Relaxed structures from a DFT study of Y on Ga's site at the threading screw (c-type) dislocation in GaN (P63mc)

They can include metastable forms and reference structures, such as a clean host or a free molecule. Learned potentials proposed many of the starting structures, and made any amorphous part.

The defect in the dipole's cell (Ga335N336Y, charge +1, net moment 1 μB), relaxed in r2SCAN:
672
Lattice="17.5781 -19.2567 2.5678 20.6375 19.2567 -2.5087 0 0 10.3674" pbc="T T T"
N 15.379 13.309 -1.411
N 16.966 10.538 -1.348
N 23.314 10.564 -1.301
N 24.897 13.332 -1.288
N 20.14 10.554 -1.247
N 18.546 13.318 -1.199
N 21.723 13.325 -1.163
N 20.117 16.087 -0.954
N 23.294 16.094 -0.988
Ga 13.752 8.706 -0.923
Ga 26.516 8.736 -0.876
Ga 15.346 11.46 -0.814
Ga 15.348 5.957 -0.661
Ga 24.917 5.989 -0.665
Ga 16.943 8.708 -0.689
Ga 23.328 8.728 -0.662
Ga 24.923 11.478 -0.727
Ga 20.135 8.719 -0.599
Ga 18.536 11.462 -0.626
Ga 21.73 11.47 -0.598
Ga 16.93 14.217 -0.588
Ga 18.542 5.967 -0.51
Ga 21.731 5.979 -0.508
Ga 20.126 14.214 -0.466
Ga 23.319 14.221 -0.508
Ga 16.956 3.218 -0.328
Ga 20.141 3.227 -0.276
Ga 23.316 3.244 -0.336
Ga 18.516 16.962 -0.251
N 4.261 3.235 -0.24
Ga 21.702 16.965 -0.224
Ga 12.213 0.478 0.004
Ga 15.389 0.472 -0.014
Ga 18.568 0.473 0.003
Ga 21.735 0.484 0.015
Ga 24.875 0.515 -0.005
N 32.919 3.262 -0.002
N 7.501 3.225 0.075
Ga 2.641 2.286 0.24
N 9.306 0.322 0.283
Ga 23.38 -2.264 0.379
Ga 5.831 2.282 0.369
Ga 34.502 2.279 0.392
N 28.248 -3.162 0.469
Ga 13.833 -2.283 0.474
N 9.051 5.95 0.509
N 31.231 5.963 0.503
Ga 26.558 -2.24 0.606
Y 31.25 1.875 0.558
N 29.505 3.253 0.714
N 10.619 8.704 0.692
N 29.657 8.737 0.749
Ga 24.977 -5.017 0.776
N 8.958 -3.149 0.779
N 10.731 3.217 0.822
N 7.432 -5.922 0.925
Ga 12.249 -5.034 0.903
Ga 10.653 -2.271 0.91
Ga 9.049 2.397 0.883
Ga 7.393 5.037 0.882
Ga 32.886 5.014 0.863
N 12.22 5.947 0.973
N 28.053 5.992 0.959
N 13.792 8.699 1.032
Ga 10.652 -7.773 1.146
Ga 26.566 -7.781 1.073
N 31.376 -3.142 1.113
N 26.48 8.744 1.078
N 15.391 11.444 1.139
Ga 28.152 -4.995 1.17
Ga 8.985 7.786 1.15
N 24.898 11.503 1.227
N 5.817 -3.164 1.322
N 15.372 5.924 1.296
N 24.895 5.963 1.289
N 16.964 8.69 1.264
N 23.311 8.725 1.291
N 18.555 11.464 1.326
Ga 29.74 -7.782 1.433
Ga 9.066 -4.994 1.365
N 13.799 3.145 1.436
N 26.461 3.185 1.363
Ga 10.582 5.04 1.396
Ga 29.698 5.034 1.361
N 18.55 5.935 1.444
N 21.726 5.95 1.446
N 20.138 8.707 1.354
N 21.726 11.482 1.354
N 16.98 14.223 1.362
N 23.31 14.255 1.446
Ga 7.478 -7.772 1.505
N 34.514 -3.152 1.501
Ga 29.75 -2.155 1.506
Ga 12.164 7.795 1.533
N 20.141 14.238 1.486
N 16.969 3.169 1.629
N 23.319 3.186 1.62
Ga 28.109 7.82 1.565
Ga 13.757 10.541 1.635
Ga 31.327 -5.018 1.656
N 7.176 -0.378 1.692
N 28.254 0.392 1.715
N 20.147 3.181 1.679
Ga 26.52 10.572 1.724
N 18.556 16.998 1.7
N 21.717 17.003 1.729
Ga 5.875 -5.036 1.79
N 4.169 -0.393 1.815
N 32.818 -0.279 1.846
Ga 26.521 5.067 1.832
Ga 15.349 7.789 1.834
Ga 15.368 13.26 1.821
Ga 7.4 -2.274 1.898
N 1.024 -0.408 1.856
N 36.061 -0.403 1.916
N 15.405 0.402 1.944
Ga 28.104 2.333 1.876
Ga 13.756 5.039 1.868
Ga 24.927 7.816 1.857
Ga 16.951 10.53 1.882
Ga 23.332 10.561 1.929
Ga 24.926 13.319 1.94
N 29.609 -0.193 1.986
N 12.243 0.321 1.968
N 18.582 0.421 1.959
N 21.769 0.426 1.972
N 24.973 0.417 1.958
Ga 18.545 7.793 1.994
Ga 21.737 7.806 2.003
Ga 20.141 10.546 1.983
Ga 18.546 13.284 2.028
Ga 32.892 -2.25 2.118
Ga 12.226 2.255 2.054
Ga 16.952 5.046 2.096
Ga 23.333 5.062 2.091
Ga 21.733 13.301 2.066
Ga 4.245 -2.284 2.197
N 2.626 2.349 2.196
Ga 20.144 5.053 2.163
Ga 23.319 16.055 2.239
N 15.438 -16.03 2.312
N 18.628 -16.023 2.257
N 17.01 -2.332 2.274
N 20.204 -2.324 2.259
N 23.408 -2.322 2.338
Ga 8.782 0.36 2.312
Ga 15.383 2.296 2.316
Ga 24.925 2.317 2.294
N 5.814 2.371 2.318
Ga 20.129 16.041 2.274
N 13.829 -2.347 2.427
Ga 18.563 2.303 2.396
Ga 21.745 2.31 2.399
N 34.432 2.365 2.363
N 17.008 -13.286 2.509
N 20.218 -13.286 2.515
N 18.61 -5.068 2.482
N 21.809 -5.063 2.529
N 18.611 -10.547 2.608
N 17.01 -7.807 2.63
N 20.212 -7.806 2.615
N 15.414 -5.073 2.581
N 26.641 -2.342 2.585
Ga 2.598 0.461 2.596
Ga 5.706 0.47 2.604
N 13.803 -13.272 2.669
N 23.429 -13.293 2.698
N 15.407 -10.542 2.689
N 21.817 -10.547 2.685
N 25.006 -5.052 2.732
Ga 13.854 -0.451 2.75
Ga 17.005 -0.45 2.697
Ga 20.181 -0.444 2.701
Ga 23.369 -0.432 2.73
Ga 26.576 -0.429 2.749
Ga 34.479 0.464 2.677
Ga 37.653 0.455 2.668
Ga 17.037 -16.978 2.81
N 13.809 -7.806 2.797
N 23.412 -7.802 2.752
N 31.166 2.458 2.83
N 7.434 5.039 2.836
N 32.847 5.096 2.829
N 25.015 -10.553 2.916
N 12.2 -10.532 2.92
N 12.223 -5.072 2.857
N 10.667 -2.36 2.88
Ga 31.414 0.596 2.934
N 8.98 2.228 2.853
N 26.6 -7.803 3.029
Ga 18.615 -3.199 2.975
Ga 21.8 -3.189 3.011
Ga 4.203 3.211 2.986
Ga 15.422 -14.223 3.132
Ga 18.61 -14.22 3.065
N 10.609 -7.763 3.103
N 28.199 -5.071 3.126
Ga 15.443 -3.206 3.062
Ga 10.807 -0.496 3.085
N 9.031 7.763 3.108
Ga 21.795 -14.22 3.154
Ga 17.017 -11.468 3.241
Ga 20.202 -11.464 3.242
Ga 17.027 -5.957 3.201
Ga 20.207 -5.951 3.179
Ga 24.996 -3.168 3.182
Ga 15.431 -8.713 3.344
Ga 18.613 -8.71 3.256
Ga 21.796 -8.706 3.321
Ga 23.388 -5.942 3.305
N 9.013 -4.976 3.327
Ga 12.296 -3.225 3.349
Ga 7.376 3.167 3.293
Ga 32.848 3.232 3.276
N 29.624 5.046 3.32
Ga 13.832 -11.461 3.396
Ga 23.384 -11.466 3.404
N 29.786 -7.798 3.39
Ga 13.85 -5.966 3.381
N 29.916 -2.474 3.445
N 10.629 4.973 3.359
Ga 24.972 -8.71 3.534
N 7.435 -7.747 3.462
N 12.205 7.755 3.491
N 28.065 7.808 3.52
Ga 12.239 -8.703 3.576
Ga 26.554 -5.954 3.593
N 31.416 -5.08 3.605
N 13.792 10.528 3.59
Ga 10.651 -11.468 3.695
Ga 10.654 -5.932 3.729
N 5.847 -4.974 3.748
Ga 28.182 -3.241 3.676
Ga 8.98 5.93 3.735
Ga 31.283 5.957 3.721
N 26.487 10.57 3.678
N 27.965 2.28 3.831
N 13.798 4.991 3.826
N 26.457 5.051 3.787
N 15.378 7.765 3.789
N 24.895 7.807 3.811
N 16.969 10.532 3.835
N 15.385 13.294 3.772
Ga 9.064 -8.692 3.91
Ga 28.15 -8.709 3.861
N 7.428 -2.158 3.858
Ga 29.658 3.214 3.943
N 18.554 7.779 3.946
Ga 10.572 8.703 3.92
N 20.144 10.548 3.936
N 23.315 10.563 3.882
N 24.897 13.331 3.895
Ga 29.75 -5.965 4.014
Ga 9.066 -3.161 3.992
N 12.252 2.19 4.002
Ga 10.606 3.17 4.046
N 16.967 5.013 4.05
N 23.304 5.041 4.044
N 21.726 7.794 3.955
Ga 29.702 8.724 3.976
N 18.558 13.302 3.98
N 21.727 13.322 4.02
N 32.999 -2.257 4.059
Ga 29.696 -0.713 4.11
N 20.139 5.027 4.116
Ga 7.477 -5.929 4.152
N 4.256 -2.231 4.151
N 24.87 2.285 4.244
Ga 12.163 5.945 4.202
Ga 28.101 5.98 4.177
N 20.125 16.079 4.229
N 23.296 16.092 4.195
N 15.384 2.25 4.27
N 18.557 2.266 4.35
Ga 13.753 8.703 4.261
Ga 26.518 8.733 4.307
Ga 31.395 -3.296 4.357
N 21.724 2.276 4.352
Ga 15.349 11.45 4.371
Ga 5.89 -3.178 4.55
N 2.647 0.502 4.548
N 5.842 0.537 4.534
Ga 15.35 5.956 4.524
Ga 24.918 5.99 4.519
Ga 16.944 8.704 4.495
Ga 23.328 8.728 4.521
Ga 24.924 11.476 4.456
N 34.506 0.491 4.631
N 37.68 0.494 4.621
Ga 26.499 3.263 4.586
Ga 20.137 8.715 4.584
Ga 18.541 11.452 4.556
Ga 21.732 11.468 4.585
Ga 16.945 14.191 4.59
Ga 34.532 -3.236 4.715
N 13.76 -0.498 4.705
N 16.969 -0.488 4.651
N 20.152 -0.482 4.655
N 23.307 -0.479 4.682
N 26.39 -0.481 4.705
Ga 13.76 3.212 4.664
Ga 18.543 5.965 4.674
Ga 21.732 5.978 4.675
Ga 20.131 14.208 4.717
Ga 23.321 14.219 4.675
N 17.008 -16.915 4.767
N 31.298 0.345 4.801
Ga 23.32 3.245 4.848
N 18.595 -3.225 4.929
Ga 7.477 -0.405 4.935
Ga 27.992 0.529 4.903
N 4.252 3.24 4.943
Ga 16.958 3.217 4.857
Ga 20.143 3.227 4.908
Ga 18.523 16.949 4.929
N 18.608 -14.175 5.02
N 15.386 -3.226 5.017
N 21.8 -3.223 4.967
N 10.427 -0.349 5.042
Ga 21.706 16.962 4.958
N 15.408 -14.175 5.089
N 21.807 -14.172 5.107
N 20.21 -5.964 5.133
N 25.01 -3.22 5.142
Ga 1.056 -0.462 5.085
Ga 4.248 -0.453 5.053
Ga 32.941 -0.536 5.095
Ga 36.092 -0.473 5.14
N 17.008 -11.44 5.195
N 20.211 -11.44 5.195
N 18.609 -8.702 5.209
N 17.003 -5.963 5.155
Ga 12.197 0.486 5.211
Ga 15.384 0.473 5.174
Ga 18.566 0.472 5.187
Ga 21.733 0.484 5.198
Ga 24.872 0.515 5.177
N 15.404 -8.699 5.298
N 21.815 -8.708 5.275
N 13.793 -5.956 5.337
N 23.415 -5.966 5.262
N 12.156 -3.197 5.311
N 7.492 3.227 5.258
N 32.825 3.224 5.25
N 23.414 -11.458 5.358
N 13.806 -11.433 5.351
N 9.24 0.42 5.407
Ga 2.632 2.288 5.423
Ga 15.414 -16.052 5.542
Ga 18.603 -16.049 5.486
N 12.199 -8.696 5.532
N 25.013 -8.723 5.49
Ga 17.006 -2.282 5.503
Ga 20.193 -2.278 5.486
N 26.612 -5.966 5.551
N 28.234 -3.191 5.635
Ga 23.378 -2.264 5.563
Ga 5.819 2.288 5.556
Ga 34.473 2.263 5.582
Ga 17.014 -13.299 5.738
Ga 20.196 -13.295 5.744
N 10.606 -11.453 5.652
N 10.589 -5.931 5.687
Ga 18.61 -5.033 5.711
Ga 13.822 -2.28 5.658
N 9.051 5.946 5.693
N 31.228 5.972 5.68
Ga 18.608 -10.543 5.838
N 28.197 -8.729 5.818
Ga 20.204 -7.787 5.845
Ga 15.426 -5.036 5.811
Ga 21.796 -5.028 5.758
Ga 26.557 -2.241 5.786
Ga 13.835 -13.292 5.891
Ga 23.38 -13.308 5.923
Ga 15.426 -10.542 5.919
Ga 21.794 -10.545 5.914
N 9.02 -8.693 5.866
Ga 17.019 -7.789 5.86
Ga 31.275 2.284 5.942
N 29.598 3.207 5.906
N 10.618 8.699 5.876
N 29.656 8.734 5.933
Ga 13.833 -7.79 6.026
Ga 23.388 -7.786 5.98
N 29.792 -5.958 5.971
Ga 24.975 -5.019 5.959
N 8.944 -3.144 5.966
N 10.734 3.214 6.019
Ga 24.977 -10.554 6.144
Ga 12.239 -10.542 6.146
N 7.43 -5.923 6.107
Ga 12.243 -5.027 6.087
Ga 10.632 -2.266 6.124
Ga 9.04 2.397 6.076
Ga 7.39 5.038 6.066
Ga 32.877 5.039 6.057
N 28.059 5.969 6.133
N 12.221 5.945 6.157
N 13.793 8.694 6.216
Ga 10.651 -7.772 6.33
Ga 26.563 -7.788 6.256
N 31.392 -3.178 6.288
Ga 8.984 7.783 6.334
N 26.484 8.734 6.261
N 15.393 11.431 6.324
Ga 28.142 -5.017 6.351
N 16.966 8.683 6.449
N 24.9 11.497 6.41
Ga 9.062 -4.993 6.55
N 5.816 -3.164 6.507
N 26.5 3.172 6.544
Ga 29.707 5.036 6.523
N 15.372 5.92 6.48
N 24.903 5.955 6.474
N 20.141 8.701 6.538
N 23.314 8.72 6.475
N 18.561 11.45 6.509
N 21.729 11.478 6.538
N 16.997 14.186 6.543
Ga 29.739 -7.791 6.617
N 13.797 3.138 6.625
Ga 10.583 5.038 6.586
N 18.551 5.932 6.629
N 21.73 5.946 6.63
N 23.313 14.252 6.63
Ga 7.477 -7.772 6.688
N 34.543 -3.195 6.668
Ga 29.714 -2.258 6.67
Ga 12.164 7.792 6.718
Ga 28.112 7.806 6.742
N 20.145 14.231 6.67
Ga 31.33 -5.043 6.843
N 16.97 3.166 6.813
N 23.33 3.183 6.804
Ga 13.756 10.536 6.819
N 7.166 -0.377 6.87
N 28.228 0.351 6.876
N 20.151 3.179 6.863
Ga 26.521 10.565 6.906
N 18.558 16.983 6.884
N 21.721 17 6.912
Ga 5.875 -5.035 6.973
N 1.032 -0.411 7.04
N 4.17 -0.392 7.003
N 32.942 -0.427 7.032
Ga 28.137 2.286 7.047
Ga 26.529 5.054 7.019
Ga 15.348 7.785 7.018
Ga 24.93 7.809 7.04
Ga 15.372 13.248 7.003
Ga 7.394 -2.261 7.086
N 36.084 -0.417 7.099
N 15.404 0.396 7.129
N 18.582 0.419 7.143
N 24.969 0.413 7.141
Ga 13.754 5.034 7.053
Ga 16.953 10.523 7.066
Ga 23.334 10.557 7.112
Ga 24.927 13.314 7.123
N 29.498 -0.335 7.203
N 12.233 0.292 7.158
N 21.769 0.426 7.155
Ga 12.229 2.229 7.246
Ga 18.546 7.79 7.178
Ga 21.739 7.802 7.187
Ga 20.145 10.539 7.168
Ga 18.556 13.267 7.214
Ga 21.737 13.297 7.25
Ga 32.926 -2.34 7.303
Ga 16.952 5.044 7.28
Ga 20.146 5.051 7.347
Ga 23.337 5.059 7.274
N 18.616 -16.021 7.44
Ga 4.246 -2.283 7.379
N 20.203 -2.325 7.442
N 2.627 2.349 7.379
Ga 23.322 16.052 7.423
N 15.406 -16.024 7.498
N 17.012 -2.334 7.458
N 23.405 -2.323 7.522
Ga 8.802 0.348 7.504
Ga 15.384 2.291 7.5
Ga 24.94 2.314 7.473
N 34.466 2.331 7.539
N 5.809 2.372 7.505
Ga 20.136 16.036 7.457
N 13.832 -2.36 7.609
Ga 18.565 2.301 7.58
Ga 21.75 2.309 7.582
N 17.004 -13.287 7.693
N 20.214 -13.285 7.699
N 18.611 -5.069 7.665
N 21.807 -5.063 7.713
N 13.796 -13.283 7.848
N 18.609 -10.548 7.792
N 17.011 -7.81 7.813
N 20.211 -7.807 7.798
N 15.417 -5.078 7.764
N 26.635 -2.349 7.765
Ga 31.358 0.423 7.773
Ga 2.602 0.461 7.78
Ga 5.716 0.469 7.787
N 23.426 -13.293 7.879
N 15.406 -10.548 7.873
N 21.816 -10.548 7.868
N 23.41 -7.804 7.935
N 25.002 -5.056 7.914
Ga 13.845 -0.462 7.929
Ga 17.005 -0.452 7.88
Ga 20.18 -0.445 7.885
Ga 23.366 -0.432 7.914
Ga 26.567 -0.434 7.929
Ga 34.499 0.431 7.87
Ga 37.663 0.45 7.85
Ga 17.02 -16.972 7.989
N 13.812 -7.814 7.98
N 12.232 -5.09 8.039
N 8.964 2.263 8.04
N 31.253 2.346 7.963
N 7.424 5.056 8.02
N 32.843 5.089 8.002
N 25.013 -10.558 8.099
N 12.2 -10.535 8.103
N 10.683 -2.423 8.079
Ga 18.607 -14.219 8.249
N 26.594 -7.815 8.211
Ga 15.446 -3.21 8.244
Ga 18.615 -3.201 8.158
Ga 21.799 -3.19 8.194
Ga 4.202 3.213 8.17
Ga 15.419 -14.224 8.32
Ga 21.791 -14.218 8.338
N 10.61 -7.771 8.287
N 28.18 -5.102 8.308
Ga 10.716 -0.54 8.279
N 9.031 7.767 8.292
Ga 17.017 -11.469 8.425
Ga 20.201 -11.464 8.426
Ga 18.613 -8.712 8.44
Ga 17.028 -5.96 8.385
Ga 20.207 -5.952 8.363
Ga 24.991 -3.171 8.363
Ga 32.91 3.209 8.431
Ga 15.432 -8.719 8.527
Ga 21.795 -8.707 8.505
Ga 23.385 -5.944 8.489
N 9.011 -4.995 8.509
Ga 12.309 -3.246 8.541
Ga 7.373 3.182 8.468
N 10.627 4.976 8.545
N 29.62 5.068 8.483
Ga 13.831 -11.466 8.58
Ga 23.381 -11.468 8.588
N 7.434 -7.754 8.645
N 29.783 -7.809 8.573
Ga 13.856 -5.976 8.565
N 29.883 -2.59 8.587
Ga 24.968 -8.717 8.718
N 12.205 7.756 8.676
N 28.063 7.811 8.699
Ga 12.241 -8.706 8.759
Ga 26.541 -5.97 8.78
N 31.417 -5.111 8.791
N 13.791 10.533 8.775
Ga 10.651 -11.464 8.881
Ga 10.658 -5.94 8.911
N 5.847 -4.983 8.931
Ga 28.152 -3.279 8.871
Ga 8.977 5.934 8.917
Ga 31.292 5.951 8.915
N 26.487 10.572 8.862
Ga 28.147 -8.715 9.045
N 7.433 -2.181 9.044
N 27.938 2.241 9
N 13.795 4.99 9.009
N 26.462 5.043 8.975
N 15.377 7.767 8.973
N 24.895 7.805 8.994
Ga 9.063 -8.696 9.093
Ga 29.53 3.294 9.141
N 18.553 7.781 9.13
N 21.725 7.796 9.139
Ga 10.573 8.706 9.103
Ga 29.744 -5.977 9.196
Ga 9.078 -3.181 9.165
N 33.028 -2.384 9.239
Ga 29.652 -0.815 9.208
N 12.239 2.182 9.191
Ga 10.567 3.153 9.191
N 16.966 5.014 9.233
N 23.303 5.04 9.227
Ga 29.702 8.723 9.16
Ga 7.476 -5.937 9.336
N 4.26 -2.235 9.334
N 20.138 5.028 9.3
N 24.861 2.28 9.423
Ga 12.159 5.943 9.384
Ga 28.09 5.999 9.376
Ga 31.374 -3.322 9.541
N 15.382 2.25 9.453
N 18.555 2.266 9.533
N 21.721 2.275 9.534
N 31.31 0.012 9.618
Ga 5.89 -3.188 9.73
N 2.655 0.499 9.733
N 5.871 0.523 9.724
N 16.974 -0.488 9.835
N 20.154 -0.482 9.839
N 34.486 0.458 9.829
N 37.679 0.487 9.806
Ga 13.752 3.211 9.843
Ga 26.484 3.252 9.777
N 17.018 -16.919 9.946
Ga 34.559 -3.285 9.91
N 13.776 -0.505 9.887
N 23.31 -0.479 9.866
N 26.395 -0.482 9.893
N 18.598 -3.225 10.113
Ga 7.511 -0.439 10.098
Ga 28.015 0.488 10.108
N 18.607 -14.175 10.204
N 15.393 -3.229 10.201
N 21.802 -3.223 10.151
Ga 32.935 -0.646 10.176
Ga 4.258 -0.457 10.233
N 15.405 -14.181 10.275
N 21.804 -14.169 10.291
N 17.005 -5.965 10.339
N 20.211 -5.964 10.317
N 25.013 -3.219 10.325
Ga 1.06 -0.466 10.268
Ga 36.091 -0.485 10.324
N 10.498 -0.428 10.268
N 17.007 -11.442 10.379
N 20.21 -11.439 10.379
N 18.61 -8.703 10.393
N 23.417 -5.964 10.446
N 23.411 -11.452 10.542
N 13.806 -11.439 10.534
N 15.406 -8.703 10.481
N 21.814 -8.705 10.459
N 13.798 -5.964 10.521
N 12.179 -3.215 10.503
Ga 15.431 -16.062 10.723
Ga 18.607 -16.05 10.668
N 12.2 -8.699 10.716
N 25.014 -8.719 10.675
N 26.617 -5.958 10.74
Ga 17.01 -2.282 10.687
Ga 20.194 -2.278 10.67
N 10.607 -11.459 10.839
Ga 17.012 -13.301 10.922
Ga 20.194 -13.294 10.928
N 10.593 -5.934 10.87
Ga 18.611 -5.034 10.895
Ga 21.797 -5.028 10.942
Ga 18.608 -10.543 11.022
N 9.02 -8.695 11.05
N 28.198 -8.725 11.002
Ga 17.02 -7.79 11.044
Ga 20.204 -7.786 11.029
Ga 15.428 -5.038 10.994
Ga 13.832 -13.298 11.082
Ga 23.375 -13.3 11.107
Ga 15.425 -10.545 11.103
Ga 21.792 -10.541 11.098
Ga 13.835 -7.793 11.211
Ga 23.389 -7.785 11.164
N 29.793 -5.948 11.154
Ga 24.977 -10.55 11.328
Ga 12.24 -10.544 11.331
